{"formula": "Al4C2SeS", "sg": "I-4", "case": "(100)-oriented surface", "xc": "DFT-r2SCAN", "surface energy [J m-2]": 1.87}
{"formula": "Li3Cr2VO6", "sg": "C2/m", "xc": "r²SCAN+U", "maximum local moment m_max [μB]": 2.41, "spontaneous magnetization [T]": 0.00, "energetic preference for ferromagnetism over the lowest-lying alternative ordering [meV per magnetic atom]": -50}